When CH3CH(CH2)CH3 transfer from adsorbed Ta(CH3CH(CH2)CH3)(CH3)3Cl to the Al-terminated Al3Ta(110) surface to leave adsorbed Ta(CH3)3Cl is calculated with RPBE//rev-vdW-DF2 (remark: this method puts whole depositions too far uphill), the reaction energy (each species adsorbed separately) is -1.45 eV. We ran HSE06 on nitrogen-site arsenic (AsN) in sinoite (Si2ON2) and found that its zero phonon line (electron capture at charge +1) is 5.68 eV, its relaxation energy (electron capture at charge +1) is 1.02 eV, its mean phonon energy (electron capture at charge +1) is 73 meV, its lower bound on the Huang Rhys factor (electron capture at charge +1) is 13.9, its classical barrier to nonradiative capture (electron capture at charge +1) is 5.29 eV and its emission peak if radiative (electron capture at charge +1) is 4.65 eV. We ran r²SCAN on r²SCAN+rVV10 geometries on one Kr atom in organosilicate glass (SiCOH) with CH3/Si = 1/3 (Si30C10O55H30 model) (remark: not checked against measurements; the glass is a bond-switching model) and found that its barrier to permeation (highest point of the easiest path through the glass, relative to the free gas, median over 5 cells) is 0.90 eV and its barrier to diffusion (highest point of the easiest path through the glass, relative to the lowest site, median over 5 cells) is 1.00 eV. We ran PBEsol + Boltzmann transport with a constant relaxation time on rock-salt LuS (space group Fm-3m, no. 225) (r2SCAN-optimized geometry) (remark: the same calculation in r2SCAN missed its lab check on Hall coefficients for a constant mean free path) and found that its ordinary weak-field Hall coefficient at 295 K (negative if electron-like) is -1.90 ×10⁻¹⁰ m³/C. When the reaction Al(NMe2)* + F* + HNMe2(g) → Al(NMe2)2* + HF(g) at a top Al atom (originally bonded to 2 O and 2 F) on am-Al2O3 with 7.2 F per nm² of surface (1.11 nm² surface cell) is calculated with rev-vdW-DF2//r²SCAN+rVV10 (remark: not checked against measurements; a state may be metastable; one patch of a glass that a learned potential made; the surface is metastable, as it has a lower form), the reaction energy of the ligand's uptake is 1.06 eV. When gaseous Sn(O)Me2 (name: dimethyloxotin) is calculated with binary-encounter-Bethe (BEB) theory on Hartree-Fock orbitals with an ωB97M-V threshold (remark: not checked against measurements), the total electron-impact ionization cross section at 10 eV is 0.444 Å², the total electron-impact ionization cross section at 12 eV is 1.10 Å², the total electron-impact ionization cross section at 15 eV is 2.32 Å², the total electron-impact ionization cross section at 20 eV is 4.84 Å², the total electron-impact ionization cross section at 30 eV is 8.44 Å² and the total electron-impact ionization cross section at 50 eV is 11.3 Å². When interstitial H in amorphous In-Ga-Zn oxide (In:Ga:Zn = 2:1:3) (charge -1, with H bonded to In at 1.75 Å, and 2.44 Å from the nearest O) is calculated with r2SCAN (remark: a learned potential made the glass; this method's wavenumbers just missed their lab check), the highest harmonic wavenumber of H is 1643 cm-1 and the Bader charge of H is -0.38 e. We ran HSE06 (relaxed in HSE06) on interstitial chlorine in amorphous indium gallium oxide (In:Ga = 1:2) (three-coordinate chloride site when q = -1, r(Ga–Cl) = 2.50 Å, r(In–Cl) = 2.85 and 2.87 Å, EC − EF = 0, ½Cl2 reference state) (remark: a learned potential made the glass; not checked against measurements; one site in one model) and found that its formation energy (charge -1) is -0.25 eV. We ran r²SCAN on HSE06 geometries on a hydrogen interstitial defect neighboring silicon-site phosphorus (H_i–P_Si) in α-quartz SiO2 (space group P3221, no. 154) (charge state -1, total spin 1/2, approximate point group C1) (remark: this charge is never the stable one) and found that its net spin on all the H atoms is 0.13 electrons, its net spin on all the O atoms is 0.34 electrons, its net spin on all the P atoms is 0.51 electrons and its net spin on all the Si atoms is 0.02 electrons. When a surface Ru atom (bonded to 9 Ru, and to O of the adsorbate; 0.1 Å above the adsorbate-free surface's top heavy atom; one of 3 alike) beside the adsorbed product of the step RuO4 → RuO3* + O* on pristine ruthenium (0001) substrate (surface coverage 0.99 nm⁻²) is calculated with r²SCAN+rVV10 (remark: the product may have lower forms), the shortest bond length Ru-Ru is 2.57 Å, the longest bond length Ru-Ru is 2.86 Å and the bond length Ru-O (to the adsorbate) is 1.97 Å. When atomic boron on Al(111) (B coverage 2.0 atoms/nm², lowest-energy site) is calculated with rev-vdW-DF2 (remark: a whole plane shifted sideways, so it may depend on the slab's size), the vibrational frequency of B in the fixed host (lowest of three modes) is 313 cm⁻¹, the vibrational frequency of B in the fixed host (middle of three modes) is 611 cm⁻¹ and the vibrational frequency of B in the fixed host (highest of three modes) is 690 cm⁻¹. When an In atom (bonded to 6 O; 3.78 Å from the defect) at interstitial H (charge -1; as a hydroxyl; nearest metals Ga at 2.4 Å, Ga at 2.5 Å, Zn at 2.8 Å, Ga at 2.9 Å and Ga at 3.1 Å) in amorphous InGaZnO4 is calculated with r2SCAN (remark: such values missed their lab check, which had only other elements; a learned potential made the glass; metals trap two of the electrons, and in HSE06 such forms are almost never as stable as charge +1), the quadrupole coupling C_Q of ¹¹⁵In is 250 MHz and the field-gradient asymmetry η is 0.82.